Computed values

r2SCAN gives ordered Ba₀.₅Sr₀.₅Al₃.₅Ga₀.₅ in Cm, #8 (remark: doubtful: it includes the strain energy of another functional's geometry) an excess enthalpy over a mechanical mixture of C2/m BaSrGa₈ and C2/m BaSrAl₈ of -15.95 meV/atom.